Calculated properties

compound & symmetry & system & theory & remark & result & experiment \\
\hline
Al1 Cu2 Ti1 & P2/m, #10 & neutral antisite aluminum on the copper sublattice (next to 4 Al, 6 Cu and 2 Ti), 36-atom cell, from the pure elements & PBEsol & - & energy of formation -0.55 eV & - \\
In2 Pt3 & P6$_{3}$/mmc, #194 & palladium-on-platinum substitution, 1 in 24 & LDA & doubtful: it includes the strain energy of another functional's geometry & substitution energy -0.12 eV & - \\
Ni5 Si1 Zr1 & P4/mmm, #123 & platinum-on-nickel substitution (12-fold site), 1 in 20 & HSE06 & - & density of states within about 0.4 eV of the Fermi energy 0.241 states/eV per atom & - \\
Tl2InBiBr6 & R3 & Te substituting for Br (site 2 of 2), 1 in 18 & LDA & doubtful: it includes the strain energy of another functional's geometry & substitution energy 1.90 eV & - \\
Pb7 Se4 Te3 & Cm, #8 & chlorine-on-selenium substitution (site 2 of 4), 1 in 12 & PBEsol & - & lattice parameter a 7.686 Å; length of lattice vector b 4.413 Å; lattice constant c 25.39 Å; average bond length at the dopant site (6 nearest neighbors) 3.176 Å; change in average atomic volume 0.426 % & - \\
Ba2 O1 P2 Sr2(100) slab & I4/mmm, #139 & 9.6 Å film & r2SCAN & - & electron affinity χ 1.33 eV & - \\
Ag1 Al1 La4 Zn2 & R$\bar{3}$m, #166 & silicon-on-aluminum substitution, 1 in 4 & r2SCAN+D3(BJ)-ATM+SOC & doubtful: it includes the strain energy of another functional's geometry & substitution energy -0.56 eV & - \\
Co6 Sn6 Ti1(10$\bar{1}$1) slab & P6/mmm, #191 & 12.0 Å film & BEEF-vdW & doubtful: it includes the strain energy of another functional's geometry & E$_{surf}$ 1.12 J/m² & - \\
Ge1 Si1 & Imm2, #44 & bismuth-on-germanium substitution (next to 4 Si), 1 in 16 & r2SCAN & - & substitution energy 1.72 eV & - \\
Cs3 P1 Se7 Sn1 & P$\bar{1}$, #2 & neutral selenium vacancy defect (site 4 of 7), 24-atom cell & PBE0 & - & calculated maximum gap around the Fermi energy 2.897 eV; calculated E$_{LUMO}$ − E$_{HOMO}$ 2.897 eV & undoped Cs3 P1 Se7 Sn1 (triclinic, P-1): band gap = 2.09 eV \\
MoZnInF6 & P312 & neutral Cu interstitial, 27-atom cell & DD-RSH-CAM & doubtful & calculated maximum gap around the Fermi energy 2.758 eV & - \\
Co8 W1 & I4/mmm, #139 & - & PBEsol & - & E$_{form}$ 0.03 eV/atom & - \\
Ge3Te4 & C2/m & - & PBEsol & - & E$_{form}$ -0.04 eV/atom & - \\
P1 Te1 Y2 & R3m, #160 & - & PBEsol & - & E$_{form}$ -1.61 eV/atom & - \\
Ge2 Nb1 Si2 W1(100) slab & C2/m, #12 & 12.2 Å film & SevenNet-l3i5 (machine-learned potential) & - & E$_{surf}$ 0.97 J/m² & - \\
At1 Ba2 N2 & C2/c, #15 & - & r2SCAN & - & shortest interatomic distance 1.286 Å & - \\
MgCu4Zn3 & P4/mmm & neutral Zn vacancy (site 3 of 3), 32-atom cell, from the pure elements & HSE06 & doubtful: it includes the strain energy of another functional's geometry & energy of formation 1.16 eV & - \\
W3SnS4Se4 & Pm & Cl substituting for S (site 1 of 4), 1 in 8 & rev-vdW-DF2 & - & density of states within about 0.4 eV of the Fermi energy 0.278 states/eV per atom & - \\
Al2 As5 Ga6 N3 & P1, #1 & - & r2SCAN & - & lattice parameter a 3.679 Å; length of lattice vector b 6.402 Å; lattice constant c 12.17 Å & - \\
F3 In1 V1 & Pm$\bar{3}$m, #221 & molybdenum-on-vanadium substitution, 1 in 6 & r2SCAN & doubtful & maximum local spin moment 2.415 μB & - \\
Sn1 Ta2 & I4/mmm, #139 & - & PET-OMAD-S (machine-learned potential) & - & mean atomic volume 18.6 Å³ per atom & - \\
Al5 Ga1 N5 P1 & R3, #146 & - & PBEsol & - & hole conductivity effective mass (directional harmonic mean) 0.896 m₀; median optical transition energy 6.724 eV; ΔE$_{mix}$ vs. R3 Al$_{6}$N$_{5}$P and R3 Ga$_{6}$N$_{5}$P -8.610 meV atom⁻¹ & - \\
Cs2MoOF5 & I4mm & - & RS-DDH & - & magnetization M 0.11 μB per atom & - \\
Hf1 Ni4 Pt1 & F$\bar{4}$3m, #216 & - & PBEsol & - & lattice parameter a 6.675 Å & - \\
Ga1 N2 Ti7 & Fm$\bar{3}$m, #225 & oxygen-on-nitrogen substitution, 1 in 8 & PBEsol & - & substitution energy -1.69 eV & - \\
Co1 Ga1 Zr4(101) slab & P4/mcc, #124 & 6.2 Å film & vdW-DF-C09 & - & density of states within about 0.2 eV of the Fermi energy 1.218 states/eV per atom & - \\
Eu1 K1 O3 Pd1(100) slab & C2/m, #12 & 6.3 Å film & PBEsol & - & average nearest-neighbor distance ⟨d$_{NN}$⟩ 2.203 Å; film thickness t from the outermost nuclear positions 4.014 Å; shortest interatomic distance 1.966 Å & - \\
SrNiCuGa & R3m & Li substituting for Cu, 1 in 8 & HSE12s & - & density of states within about 0.4 eV of the Fermi energy 0.469 states/eV per atom & - \\
Cd1 O6 Sn1 W1(100) slab & P4$_{2}$nm, #102 & 9.7 Å film & LDA & - & E$_{vac}$ − E$_{VBM}$ 7.84 eV & - \\
Ag1 Se2 Y1(001) slab & P2$_{1}$2$_{1}$2$_{1}$, #19 & 6.8 Å film & r2SCAN+rVV10+SOC & - & electron affinity χ 3.92 eV & - \\
La1 P1 S1 & Pnma, #62 & germanium-on-phosphorus substitution, 1 in 8 & r2SCAN+D3(BJ)-ATM & doubtful: the moment doesn't fit the electron count, so bands are partly filled on this k-mesh & calculated E$_{LUMO}$ − E$_{HOMO}$ 0.000 eV & - \\
Au2 Ga1 Sr1(11$\bar{2}$0) slab & P6$_{3}$/mmc, #194 & 11.3 Å film & r2SCAN+SOC & doubtful & density of states within about 0.2 eV of the Fermi energy 0.544 states/eV per atom & - \\